{"compound": "Nb2Mn3Ir", "space_group": "P63/mmc", "method": "r2SCAN meta-GGA", "unsigned quadrupole coupling constant (QCC) of Mn [MHz]": 21.2, "position of the highest-frequency peak in the manganese NQR spectrum [MHz]": 6.33}
{"compound": "NiCrSe4", "space_group": "P2/m", "method": "r2SCAN+rVV10", "unsigned quadrupole coupling constant (QCC) of Cr [MHz]": 3.55, "position of the highest-frequency peak in the chromium NQR spectrum [MHz]": 1.78}
{"compound": "CsGeON", "space_group": "Pca21", "method": "r2SCAN meta-GGA", "unsigned quadrupole coupling constant (QCC) of Ge [MHz]": 27.6, "position of the highest-frequency peak in the germanium NQR spectrum [MHz]": 4.52, "electric field gradient Vzz at O [×10²¹ V/m²]": 9.84, "oxygen electric field gradient (EFG) asymmetry parameter": 0.12, "unsigned quadrupole coupling constant (QCC) of O [MHz]": 6.09, "position of the highest-frequency peak in the oxygen NQR spectrum [MHz]": 1.82}
{"compound": "Cs2Cu(CO3)2", "space_group": "Fdd2", "method": "r2SCAN+U", "unsigned quadrupole coupling constant (QCC) of Cu [MHz]": 56.1, "position of the highest-frequency peak in the copper NQR spectrum [MHz]": 28.2, "electric field gradient Vzz at C [×10²¹ V/m²]": 2.84, "carbon electric field gradient (EFG) asymmetry parameter": 0.34}
{"compound": "TlPa(BO3)2", "space_group": "C2/c", "method": "r2SCAN meta-GGA", "unsigned quadrupole coupling constant (QCC) of B [MHz]": 3.02, "position of the highest-frequency peak in the boron NQR spectrum [MHz]": 1.51}
{"compound": "BaCo(SeO3)2", "space_group": "C2/c", "method": "r2SCAN+U", "unsigned quadrupole coupling constant (QCC) of Co [MHz]": 58.1, "position of the highest-frequency peak in the cobalt NQR spectrum [MHz]": 11.3, "electric field gradient Vzz at Se [×10²¹ V/m²]": -32.7, "selenium electric field gradient (EFG) asymmetry parameter": 0.11}
{"compound": "Sr3NiInO6", "space_group": "C2/c", "method": "r2SCAN+U", "unsigned quadrupole coupling constant (QCC) of In [MHz]": 222, "position of the highest-frequency peak in the indium NQR spectrum [MHz]": 36.9}
{"compound": "MgPtAuIn", "space_group": "P4mm", "method": "r2SCAN meta-GGA", "unsigned quadrupole coupling constant (QCC) of In [MHz]": 60.4, "position of the highest-frequency peak in the indium NQR spectrum [MHz]": 10.1}